DFT results

SrMg2(PO4)2 (No. 147) | AFQMC on cohesion (against r2SCAN) | AFQMC correction to the cohesive energy -0.04 eV per atom
SrAu4In4 (P4/nbm) | r2SCAN | total magnetic moment per atom 0.00 Bohr magnetons per atom
HoAu4Zn2 (No. 139) | vdW-DF3-opt2 | mass per unit volume 14.32 g/cm3 | ΔE vs. competing phases -3 meV per atom | electronic density of states at the Fermi level N(EF) 0.42 per eV per atom
Cs2BeSiO4 (No. 5) | r2SCAN+rVV10, from the elastic constants | vL (polycrystal) 3.90 km/s | polycrystalline transverse sound velocity 1.97 km/s | θD from the elastic constants Cij 228 K